crystal, case, method, remark, "solution energy at the lowest site (from the free gas, negative if bound, median over 5 cells) [eV]"
hydrogen-free a-SiOC containing 9 at.% carbon (Si42C10O64 cell), one NO molecule, r2SCAN on r2SCAN+rVV10 geometries, not checked against measurements; the glass is a bond-switching model; the search can miss sites where the gas takes an electron or reacts, -0.14